Simulation summary

tetragonal Ga₂Te₅ (I4/m), niobium-for-tellurium substitution (NbTe) (3-fold site), 1 in 20; LDA (remark: doubtful: the moment doesn't fit the electron count, so bands are partly filled on this k-mesh); calculated gap between filled and empty levels 0.000 eV
RbVOBr4 (C2), neutral O interstitial, 28-atom cell; LDA; calculated gap between filled and empty levels 0.561 eV
tetragonal Ba₃Tb₂O₅Cl₂ (I4/mmm), bromine-for-chlorine substitution (BrCl), 1 in 4; HSE06; calculated gap between filled and empty levels 3.740 eV; net spin moment of the cell 24 μB; largest spin moment on one atom 5.877 μB
triclinic NaCuZr₂F₁₁ (P1̄); HSE06; calculated gap between filled and empty levels 5.089 eV; largest spin moment on one atom 0.858 μB
cubic Ba₂RuInO₆ (Fm3̄m), chlorine-for-oxygen substitution (ClO), 1 in 18; HSE06 (remark: not the ground state); calculated gap between filled and empty levels 1.425 eV; net spin moment of the cell 8 μB; largest spin moment on one atom 1.820 μB
Hg2B23P10As10Sb5 (P1), middle pair; LDA; calculated gap between filled and empty levels 0.000 eV
orthorhombic Rb₄Zn₂PbSn (Amm2), neutral tin vacancy (VSn), 32-atom cell; HSE06 (remark: doubtful: the moment doesn't fit the electron count, so bands are partly filled on this k-mesh); calculated gap between filled and empty levels 0.000 eV; net spin moment of the cell 1.25 μB; largest spin moment on one atom 0.045 μB
monoclinic ordered Si₀.₅Ge₀.₁Sn₀.₄ (C2), gallium-for-silicon substitution (GaSi) (site 5 of 5), 1 in 15; r²SCAN; calculated gap between filled and empty levels 0.000 eV
triclinic Fe₃Al₂Si₃ (P1̄), cobalt-for-aluminum substitution (CoAl) (15-fold site), 1 in 8; LMBJ (remark: doubtful: the moment doesn't fit the electron count, so bands are partly filled on this k-mesh); calculated gap between filled and empty levels 0.000 eV
monoclinic ordered In₀.₅Al₀.₅P₀.₂₅Sb₀.₇₅ (Pm), germanium-for-antimony substitution (GeSb) (site 1 of 3), 1 in 12; r²SCAN; calculated gap between filled and empty levels 0.000 eV
rhombohedral Ca₂RuAgO₆ (R3), neutral calcium vacancy (VCa) (site 2 of 2), 40-atom cell; PBEsol; calculated gap between filled and empty levels 0.000 eV
orthorhombic Ag₂BiO₃ (Pnn2); GW (G₀W₀@r²SCAN); calculated gap between filled and empty levels 1.528 eV